Simulation summary

r2SCAN gives LaC6 (P6/mmm) a magnetic moment of 0.00 μ_B/atom.

HSE06 gives TlBa₂NbO₆ (R3̄) a magnetic moment of 0.00 μ_B/atom.

r²SCAN+rVV10 predicts that CoSeBr (Pmmn) (remark: the magnetic order is undecided) has a magnetic moment of 0.01 μ_B/atom.

r2SCAN predicts that RbTl₂Cr₃O₁₂ (C2/m) has a magnetic moment of 0.00 μ_B/atom.

rev-vdW-DF2 predicts that PdBr₄ (P2/c) has a magnetic moment of 0.00 μ_B/atom.

r2SCAN gives LaGe₃ (R3̄m) a magnetic moment of 0.00 μ_B/atom.

r2SCAN gives Tb₂HgTl₃ (Cmmm) (remark: 4f moments left out) a magnetic moment of 0.00 μ_B/atom.

r²SCAN+rVV10 gives CsAs (P6̄2m) a magnetic moment of 0.00 μ_B/atom.

r²SCAN+rVV10 gives AcRhBi (F4̄3m) a magnetic moment of 0.26 μ_B/atom.

r2SCAN gives LiSrH₂F (P3̄m1) a magnetic moment of 0.00 μ_B/atom.

r2SCAN gives Ruddlesden-Popper SrLa2Al2O7 (I4/mmm) a magnetic moment of 0.00 μ_B/atom.

r2SCAN predicts that LaTiTaO₆ (P2₁2₁2₁) has a magnetic moment of 0.00 μ_B/atom.

HSE06 predicts that MgGeTeO6 (P312) has a magnetic moment of 0.00 μ_B/atom.

r²SCAN+rVV10 predicts that Zn2AlAsSe2 (Imm2) has a magnetic moment of 0.00 μ_B/atom.

r²SCAN+rVV10 predicts that TlVS₃ (Cmc2₁) has a magnetic moment of 0.00 μ_B/atom.

r2SCAN gives Ti₂CSe (P6₃/mmc) a magnetic moment of 0.00 μ_B/atom.

r2SCAN gives SrCaNi₂P₂ (P6₃/mmc) a magnetic moment of 0.00 μ_B/atom.

r2SCAN gives V₃SbS₆ (Cm) a magnetic moment of 0.00 μ_B/atom.

r²SCAN+rVV10 predicts that LiTiNiGa (F4̄3m) has a magnetic moment of 0.00 μ_B/atom.

r2SCAN predicts that CdZn(CO₃)₂ (P3̄) has a magnetic moment of 0.00 μ_B/atom.

r²SCAN+rVV10 predicts that Li₅Hg₃ (P4/mmm) has a magnetic moment of 0.00 μ_B/atom.

PBEsol predicts that Zr2PPo (R-3m) has a magnetic moment of 0.00 μ_B/atom.

r²SCAN+rVV10 gives adamite (Zn₂(AsO₄)(OH)) a magnetic moment of 0.00 μ_B/atom.

r²SCAN+U predicts that Li₂MnWO₆ (R3) has a magnetic moment of 0.00 μ_B/atom.